Calculated properties

We ran PBEsol on ordered Ba0.5Sr0.5PF5 [Imm2, no. 44] (on the lattice of BaSrB2F10) and found that its m_h* (harmonic average over directions) is 2.188 m₀.